{"formula": "cubic Laves phase TiCo2", "case": "point defect Cu_Ti, on 1 of 8 sublattice sites", "xc": "SevenNet-l3i5 (machine-learned potential)", "substitution energy E_sub [eV]": 1.10}
{"formula": "Cr1 Ir1", "sg": "P-6m2", "case": "point defect Pd_Ir, on 1 of 18 sublattice sites", "xc": "PET-MAD-S 1.6 (machine-learned potential)", "substitution energy E_sub [eV]": 1.05}
{"formula": "pyrite-type plumbic oxide", "case": "point defect Ga_Pb, on 1 of 8 sublattice sites", "xc": "DFT (PBEsol)", "substitution energy E_sub [eV]": -0.32}
{"formula": "wolframite-type gallium orthotantalate", "case": "point defect Bi_Ga, on 1 of 4 sublattice sites", "xc": "DFT (PBEsol)", "substitution energy E_sub [eV]": 2.63}
{"formula": "rock-salt YN", "sg": "Fm-3m", "case": "Sr substituting for Y, 1 in 27", "xc": "DFT (PBEsol)", "substitution energy E_sub [eV]": 3.54}
{"formula": "Hf1 N2 Zn1", "sg": "I-42d", "case": "point defect C_N, on 1 of 16 sublattice sites", "xc": "hybrid DFT (HSE06)", "remark": "doubtful: it includes the strain energy of another functional's geometry", "substitution energy E_sub [eV]": 4.24}
{"formula": "Ca9Sn3O2", "sg": "P-3m1", "case": "Sr substituting for Ca (14-fold site), 1 in 18", "xc": "DFT (PBEsol)", "substitution energy E_sub [eV]": 0.27}
{"formula": "L12 Ni3Sn", "case": "point defect As_Sn, on 1 of 8 sublattice sites", "xc": "MACE-MPA-0 (machine-learned potential)", "substitution energy E_sub [eV]": 0.18}
{"formula": "Cd3 S4 Zn1", "sg": "P3m1", "case": "point defect Cu_Zn (site 1 of 2), on 1 of 6 sublattice sites", "xc": "DFT (r2SCAN)", "substitution energy E_sub [eV]": 1.97}
{"formula": "Mn2 O7 P1 V1", "sg": "Cm", "case": "point defect Fe_Mn, on 1 of 8 sublattice sites", "xc": "DFT (r2SCAN)", "substitution energy E_sub [eV]": 1.68}
{"formula": "C40 CrSi2", "sg": "P6222", "case": "V substituting for Cr, 1 in 9", "xc": "DFT (r2SCAN)", "substitution energy E_sub [eV]": -0.52}
{"formula": "Al4AsSb3", "sg": "I-42m", "case": "Zn substituting for Al (site 1 of 2), 1 in 16", "xc": "DFT (r2SCAN)", "substitution energy E_sub [eV]": 0.85}
{"formula": "TiAl3-type VPt3", "case": "point defect Sc_Pt (site 2 of 2), on 1 of 27 sublattice sites", "xc": "DFT (r2SCAN)", "substitution energy E_sub [eV]": -1.64}
{"formula": "Ag2 Ge1 Te4 Zn1", "sg": "I-4", "case": "point defect Si_Ge, on 1 of 4 sublattice sites", "xc": "BEEF-vdW", "remark": "doubtful: it includes the strain energy of another functional's geometry", "substitution energy E_sub [eV]": 0.02}
{"formula": "Nb1 Rh2 Ta5", "sg": "P-4m2", "case": "point defect Ti_Nb, on 1 of 4 sublattice sites", "xc": "r²SCAN+SOC", "substitution energy E_sub [eV]": -0.32}
{"formula": "Al1 As3 Ga5 P3", "sg": "P3m1", "case": "point defect Zn_Ga (site 1 of 5), on 1 of 15 sublattice sites", "xc": "DFT (r2SCAN)", "substitution energy E_sub [eV]": 0.79}